{"compound": "(01-12)-oriented Ca3GeN3 surface", "space_group": "R-3, rhombohedral", "method": "r²SCAN", "surface energy γ [J m-2]": 1.0}
{"compound": "MnPd3O6", "space_group": "Cmmm, orthorhombic", "method": "r²SCAN+U", "net spin moment [Bohr magnetons per atom]": 0.0}
{"compound": "lanthanum stannate", "space_group": "P2_1/m, monoclinic", "method": "r²SCAN+rVV10", "net spin moment [Bohr magnetons per atom]": 0.0}
{"compound": "Lu2V2O7", "space_group": "P-1", "method": "r²SCAN+U", "formation energy from the elements [eV/atom]": -3.2}